Computed values

With DFT-PBE, we obtain for TiCoNiSi3 (space group R3m) (biaxially strained by +2% in the (0001) plane, cell otherwise fixed) an average nearest-neighbor distance ⟨dNN⟩ of 2.370 Å, a minimum distance from Ni to its nearest neighbors of 2.411 Å and a first-shell Ni bond distance (max.) of 2.546 Å.

Calculations on Na5NiSO2 (space group P4/mmm) (+2% biaxial strain in the (100) plane, other dimensions held) with DFT-PBEsol yield an average nearest-neighbor distance ⟨dNN⟩ of 2.213 Å, a minimum distance from S to its nearest neighbors of 3.043 Å and a first-shell S bond distance (max.) of 3.253 Å.

With DFT-PBE, we obtain for a sheet of AsSbSTe2 (-1% biaxial strain in its plane) an average nearest-neighbor distance ⟨dNN⟩ of 2.854 Å, a vertical height h between the lowest and highest atoms of 6.731 Å, a minimum distance from Sb to its nearest neighbors of 2.895 Å and a first-shell Sb bond distance (max.) of 2.957 Å.

Calculations on TiMoN2 (space group P63/mmc) (+2% biaxial strain in the (0001) plane, other dimensions held) with DFT (LDA) yield an average nearest-neighbor distance ⟨dNN⟩ of 2.148 Å, a minimum distance from Ti to its nearest neighbors of 2.166 Å and a first-shell Ti bond distance (max.) of 2.166 Å.

Calculations on GeYSbS4 (space group I-4m2) (with the lattice vectors of GeBiSbS4) with DFT-PBE yield an average nearest-neighbor distance ⟨dNN⟩ of 2.727 Å and an average distance from the Y site to its 6 nearest neighbors of 2.760 Å.

With DFT-PBEsol, we obtain for K2TaNbO6 (space group P4/mmm) (biaxially strained by +1% in the (110) plane, cell otherwise fixed) an average nearest-neighbor distance ⟨dNN⟩ of 2.169 Å, a minimum distance from K to its nearest neighbors of 2.820 Å and a first-shell K bond distance (max.) of 2.848 Å.

With DFT-PBE, we obtain for a 2D slab of WReS2Se2 an average nearest-neighbor distance ⟨dNN⟩ of 2.443 Å, a vertical height h between the lowest and highest atoms of 3.608 Å, a cell parameter a of 3.217 Å, a unit-cell edge length b of 11.36 Å and an average distance from the Re site to its 6 nearest neighbors of 2.459 Å.

Calculations on HfMo2N3 (space group C2/m) (uniaxial ε_[010] = +1.6%, ε⊥ = 0) with DFT-r2SCAN yield an average nearest-neighbor distance ⟨dNN⟩ of 2.194 Å, a minimum distance from Hf to its nearest neighbors of 2.189 Å and a first-shell Hf bond distance (max.) of 2.287 Å.

With DFT-r2SCAN, we obtain for NbPdGe (space group P4/nmm) (with the lattice vectors of VPdGe) an average nearest-neighbor distance ⟨dNN⟩ of 2.482 Å and an average distance from the Nb site to its 12 nearest neighbors of 2.722 Å.

With DFT-PBEsol, we obtain for TiSiGe (space group Pnma) (with the lattice vectors of TiNiGe) an average nearest-neighbor distance ⟨dNN⟩ of 2.362 Å and an average distance from the Si site to its 12 nearest neighbors of 2.675 Å.

Calculations on a 2D slab of WMoS4 with DFT-PBEsol yield an average nearest-neighbor distance ⟨dNN⟩ of 2.401 Å, a vertical height h between the lowest and highest atoms of 3.461 Å, a cell parameter a of 3.145 Å, a unit-cell edge length b of 5.658 Å and an average distance from the S site to its 3 nearest neighbors of 2.426 Å.

With PBE+D3(BJ), we obtain for MoReS3Se (space group Pmm2) (+2.4% shear strain between [001] and [100]) an average nearest-neighbor distance ⟨dNN⟩ of 2.409 Å, a minimum distance from Se to its nearest neighbors of 2.521 Å and a first-shell Se bond distance (max.) of 2.542 Å.

With DFT-PBE, we obtain for Sr2HfZrO6 (space group P4/mmm) (on the lattice of Ba2HfZrO6) an average nearest-neighbor distance ⟨dNN⟩ of 2.279 Å and an average distance from the Sr site to its 12 nearest neighbors of 2.983 Å.

With DFT-PBEsol, we obtain for a 2D slab of BiScSeTe2 (ε = +4.8% along the shortest lattice translation, zero transverse strain) an average nearest-neighbor distance ⟨dNN⟩ of 2.879 Å, a vertical height h between the lowest and highest atoms of 6.861 Å, a minimum distance from Te to its nearest neighbors of 2.889 Å and a first-shell Te bond distance (max.) of 2.984 Å.

Calculations on ZrSi2O6 (space group C222) (-3% uniaxial strain along [010], other dimensions held) with DFT-PBEsol yield an average nearest-neighbor distance ⟨dNN⟩ of 1.650 Å, a minimum distance from Zr to its nearest neighbors of 1.936 Å and a first-shell Zr bond distance (max.) of 1.936 Å.

With PBE+D3(BJ), we obtain for antimony selenide (Sb2Se3) (space group Pnma) (biaxially strained by +1.5% in the (100) plane, cell otherwise fixed) an average nearest-neighbor distance ⟨dNN⟩ of 2.687 Å, a minimum distance from Sb to its nearest neighbors of 2.633 Å and a first-shell Sb bond distance (max.) of 3.169 Å.